triclinic YPSe3S (P-1), (010) surface, terminated by a half layer of S over Y, from the bulk band edges / r2SCAN+rVV10 / valence band maximum below the vacuum level 6.24 eV
m-hafnium dioxide, Y incorporated on the Hf sublattice complexed with Zr incorporated on the Hf sublattice (YHf–ZrHf) / PBE0 (remark: the host may rearrange around Y_Hf(+1)) / association energy (positive if bound) for Y_Hf[+] + Zr_Hf[0] -> (Y_Hf-Zr_Hf)[+] -0.02 eV
triclinic MoSb2O6 (P-1), (100) surface, terminated by Sb over O and O, from the bulk band edges / DFT (r2SCAN) / valence band maximum below the vacuum level 5.88 eV
α-quartz silicon dioxide, Hf incorporated on the Si sublattice complexed with a F interstitial (Hf_Si–F_i) / hybrid DFT (HSE06) (remark: the host may rearrange around Hf_Si–F_i(0); Hf_Si–F_i can rearrange into a lower defect) / acceptor ionization energy (0/-) 1.89 eV / acceptor level (0/-) below E_c 5.89 eV
orthorhombic Ba3P2O (Pbam), (110) surface, terminated by 2 Ba over P, from the bulk band edges / r2SCAN+rVV10 / CBM depth below vacuum 1.15 eV
Bi2FeSbO8 (Cmmm), (001) surface, ending in half a plane of FeO2 over Bi / DFT (r2SCAN) / average surface stress (f_xx + f_yy)/2 (positive in tension) 0.4 N/m
In0.125Sb1.875S3 (Pnma), statistically disordered mixed crystal / r2SCAN+rVV10 / ΔH_mix 7.1 meV/atom / regular-solution coefficient of the mixing energy 0.303 eV per shared site / theoretical density 4.58 g/cm^3 / unit-cell volume increase over the Vegard value -0.8 %
monoclinic Au3SnP7 (P2_1/m), N incorporated on the P sublattice (NP), Wyckoff 4f, x = 0.17, y = 0.08, z = 0.83, most favourable chemical potentials for this defect / r2SCAN with HSE06 band edges / defect formation energy of the 0 charge state for E_F at the valence band edge 1.71 eV / defect formation energy of the -1 charge state for E_F at the valence band edge 2.86 eV
orthorhombic NbCoSi (Pnma), (001) surface, terminated by Co over Si / DFT (r2SCAN) / average surface stress (f_xx + f_yy)/2 (positive in tension) 2.6 N/m
1T-SnSe2 (P-3m1), Ni on Sn's site / hybrid DFT (HSE06) (remark: further charges may be stable) / transition level (2+/0) above E_v 0.26 eV / transition level (2+/0) below E_c 1.04 eV / acceptor ionization energy (0/-) 0.95 eV / acceptor level (0/-) below E_c 0.35 eV
orthorhombic vanadia (Cmcm), H interstitial (H_i) / hybrid DFT (HSE06) (remark: further charges may be stable) / donor level (+/0) above E_v 2.87 eV / donor ionization energy (+/0) 0.83 eV
triclinic C9H9ClCuN5 (P-1), (111) surface, terminated by H over CHCl / r2SCAN+rVV10 / calculated surface electronic gap 2.41 eV
tetragonal AlTa2O6 (P4_2/mnm), (100) surface, terminated by O over 2 O, from the bulk band edges / DFT (r2SCAN) / CBM depth below vacuum 4.00 eV
rhombohedral CoIn2SnO6 (R3) / DFT (r2SCAN) / V/N 12.0 A^3/atom
orthorhombic Ba4PdTaO8 (Cmmm), (010) surface, terminated by 2 O over 2 Ba / DFT (r2SCAN) / average surface stress (f_xx + f_yy)/2 (positive in tension) 1.6 N/m
rhombohedral vanadium ditelluride (R3m) / r2SCAN+rVV10 / depth of the monolayer conduction band minimum below the vacuum level 4.97 eV / net magnetisation M of the isolated layer 1 μB per formula unit / layer thickness z_max − z_min from atomic coordinates 3.47 Å / layer strain upon isolation from the bulk -0.3 % / d_interlayer (bulk) 6.92 Å / distance of closest approach between atoms of different layers 4.04 Å